bare Mo(110), reaction [CH3S]* + MoO2Cl2 → Cl* + [CH3S]MoO2Cl at a full inhibitor layer of methanethiol (bound by MeSH → CH3S* + ½ H2; 7.8 per nm²), less one molecule per cell,, 1.54 nm² cell by rev-vdW-DF2//r2SCAN+rVV10 (remark: not checked against measurements) -> reaction energy to the fully separated products, referenced to the separated reactants 0.54 eV
Si(100)-(2×1), with one H on each dimer atom, reaction PH3 → PH2* + H* (opening one of the surface's Si-Si bonds), 1.18 nm² cell by r2SCAN+rVV10 (remark: not checked against measurements) -> energy of the adsorbed products relative to the separated reactants -0.32 eV
the reaction Si2H6* + F* → SiH3SiH2* + HF* on Si-terminated tetragonal WSi2(112) by RPBE//rev-vdW-DF2 (remark: not checked against measurements) -> reaction energy E_rxn, non-interacting separate adsorbates 0.77 eV
MoO(NH3)(OH)* dissociation to MoO(NH2)(OH)* and H* on the Mo/N termination of β-Mo2N(001) by optB88-vdW//rev-vdW-DF2 (remark: this method puts whole depositions too far uphill) -> reaction energy E_rxn, non-interacting separate adsorbates -0.31 eV
cyclo[C(CH2CH3)CH2CH2CH2CH]* + * → cyclo[C(CH2CH3)CH2CH2CHCH]* + H* over Ru(10-11) by RPBE//rev-vdW-DF2 (remark: not checked against measurements) -> reaction energy E_rxn, non-interacting separate adsorbates -0.47 eV
GaAs(110) clean surface, reaction Mg (adatom) + Ga (top layer) → Mg (top layer) + Ga (adatom) (an adatom's exchange into the top layer), 1.35 nm² cell by RPBE//r2SCAN+rVV10 (remark: not checked against measurements) -> reaction energy ΔE 0.14 eV, reaction energy for forming the product at the most favorable site found -0.35 eV
the reaction CH3NC(CH3)NCH* → CH3NC(CH3)N* + CH* on Ru/Si-terminated CsCl-type RuSi(110) by RPBE//rev-vdW-DF2 (remark: not checked against measurements) -> reaction energy E_rxn, non-interacting separate adsorbates 0.30 eV
reaction Mo((CH3)3CN)* → Mo(CH3C(CH2)(CH3)N)* + H* on Si-terminated Mo5Si3(110) by rev-vdW-DF2 (remark: this method puts whole depositions too far uphill) -> reaction energy E_rxn, non-interacting separate adsorbates 0.05 eV